polar orthorhombic (Pca21) Hf0.5Zr0.5O2 with La on 12.5% of the cation sites and Mo on 6.25% of the cation sites, 0 GPa, one Hf13Zr13La4Mo2O64 quasirandom supercell, lowest of the unconstrained ferroelectric switching paths found, 32 formula units by r2SCAN+rVV10 (remark: not checked against measurements; the path passes a structure below both polar states; its saddle is one of uniform reversal) -> energy barrier to polarisation reversal, ΔE_b 5.1 meV per formula unit
In on the Zn site at the 180° domain boundary on the (21-30) plane in wurtzite ZnO, IDB* domain wall, kink-to-kink distance 2½ cells, step carried by the kinks already present, charge state q = +1, planar defect density of 1 per 89 Å² of wall by r2SCAN+rVV10 -> shortest bond length of In at its most favourable position at the domain wall 2.03 Å, QTAIM (Bader) net charge of In at its lowest-energy position at the domain wall 1.85 e, distance from In to its nearest bonded neighbour in the preferred domain 2.05 Å, Bader charge on In in the energetically favoured domain 1.84 e
TS2 of the aqueous SiF3-OSi(OH)3 + H2O reaction (Si–O cleavage, cluster model of SiO2), no further explicit waters, etchant at 1 mol/L, associative path; at this point: H transfer by ωB97M-V/SMD//B3LYP-D4 -> Wiberg index of the scissile Si–O bond to the leaving group 0.44, IAO net charge q(Si) of the central atom 2.08 e, net atomic charge of the leaving O from IAO population analysis -0.96 e
tetragonal SrTiO3 (I4/mcm), Hg on Ti's site, charge -1, spin 1/2, about C1 symmetry, nucleus: O with 1 Ti at 1.76 Å, 1 Hg at 2.26 Å and 3 Sr at 2.48 to 2.88 Å, 2.26 Å from the atom with the most spin by PBEsol on HSE06 geometries (remark: this charge is never the stable one; some of the distortion may be the host's own) -> ¹⁷O isotropic hyperfine coupling constant 4.38 MHz, anisotropic ¹⁷O hyperfine coupling constant b (A∥ = a + 2b) 0.20 MHz, ¹⁷O quadrupolar coupling constant C_Q 1.14 MHz, spin density integrated over the atom's Voronoi cell -0.003 electrons
NbP (I4_1md, tetragonal), unsupported (112) film with a thickness of 1.09 nm, made, [1-10] transport at 300 K, asymmetrically terminated film of 10 atomic planes, Nb-terminated top side decorated with ordered Cl adatoms at an areal density of 3.4 nm⁻² by RPBE on rescaled r2SCAN geometries (remark: not checked against measurements; functionals differ widely on its moments) -> ballistic electrical conductance per unit width with a rigid -0.2 eV shift of the Fermi level 1.58 G₀/nm, ballistic electrical conductance per unit width with a rigid -0.1 eV shift of the Fermi level 1.82 G₀/nm, ballistic electrical conductance per unit width with a rigid +0.1 eV shift of the Fermi level 2.96 G₀/nm, ballistic electrical conductance per unit width with a rigid +0.2 eV shift of the Fermi level 3.77 G₀/nm
cubic Y2O3, complex formed by a substitutional fluorine impurity at the oxygen site and a substitutional silicon impurity at the yttrium site (F_O–Si_Y), q = +2, 6-fold coordinated Y site, host Y–O bond lengths 2.25–2.33 Å by r2SCAN -> avg. Bader charge (3 O sites, 3.6 Å from defect center) -1.45 e, Bader partial charge q on one oxygen atom lying 4.0 Å from the defect center -1.45 e, Bader partial charge q on one yttrium atom lying 4.1 Å from the defect center 2.19 e, Bader partial charge q on one oxygen atom lying 4.2 Å from the defect center -1.46 e, Bader partial charge q on one oxygen atom lying 4.3 Å from the defect center -1.45 e, Bader partial charge q on one yttrium atom lying 4.4 Å from the defect center 2.19 e
Si3N4 on (001)-oriented Si, N atom (bonded to 3 Si at 1.76 to 1.82 Å; 3.6 Å from the defect's centre; 0.3 Å into the amorphous Si3N4 from the interface) at an N vacancy with added H (charge 0; 0.3 Å into the amorphous Si3N4 from the interface) in a stack by r2SCAN ΔSCF on HSE06 geometries (remark: atoms' shifts narrowly missed their lab check; one small model of the interface; atoms move off their sites) -> N 1s core-level shift relative to the same atom in the defect-free structure 0.01 eV
aqueous MoO2(OH)-OMoO2OH + HF reaction (Mo–O cleavage, MoO3 cluster model), microsolvated by 2 extra waters, 1 mol/L etchant, metal binds the entering ligand first by LC-ωPBE-D3(BJ)/SMD//B3LYP-D4 (remark: this method missed its lab check; the change with temperature is unreliable; the metal has fewer neighbors than in many solids, so may react far more easily than its film; the metal may hold too few waters; ωB97M-V's barriers on metals are below measured ones; forms with a further bridge, which can be much lower, were left out) -> decadic logarithm of the Eyring–Polanyi rate per bond in s⁻¹ at 80 °C with etchant at 1 mol dm⁻³ 5.9
H2 adsorbed on Ru(0001) precovered with 2.9 CH2CHCH2 per nm², 1.02 nm² cell by optB88-vdW//rev-vdW-DF2 (remark: the same calculation in rev-vdW-DF2 missed its lab check on clean surfaces) -> adsorption energy E_ads (negative = bound) -0.34 eV
zincblende GaP, substitutional silicon impurity at the phosphorus site (Si_P), spin-polarized, total moment 1 μB at charge state 0 and 0 μB at charge state -1 by HISS -> ΔQ in the one-dimensional configuration coordinate diagram (0/-1) 1.71 amu^½ Å, largest atomic displacement between the 0 and -1 charge states 0.12 Å
Ti at the Cu/TaN coincidence phase boundary, (111) plane of Cu against the Ta-terminated (0001) plane of WC-type TaN, most stable interstitial site that displaces no host atom, one solute atom per 0.66 nm², matched at 4:3 surface cells, rotated by 30°, TaN strained by -0.6% and -0.6% by r2SCAN (remark: not checked against measurements; an idealized interface, with no sites tried inside the TaN) -> segregation energy relative to a substitutional site in bulk Cu (negative = favorable segregation) 1.02 eV
Ni(CH2CHCH2)2/AlCl3/H2 thermal ALD of NiAl (dosed in that order) on Al-terminated NiAl(100), doses: 10 Pa for 2 s then 100 Pa for 10 s then 100 Pa for 10 s, with 5 s purges by a mean-field microkinetic model on RPBE//rev-vdW-DF2 (worse than guessing on published processes) (remark: this model missed its lab check; growth from the precursor alone may be false; the model has no sink for the precursor's carbon, so any that stays limits growth; no growth of NiAl, with solid C favoured; that may be false, as this functional puts deposition too far uphill) -> net Al growth per cycle at 200 °C 0.00 atoms/nm², net Ni growth per cycle at 200 °C 0.00 atoms/nm², net Al growth per cycle at 400 °C 0.0052 atoms/nm², net Ni growth per cycle at 400 °C 0.0087 atoms/nm²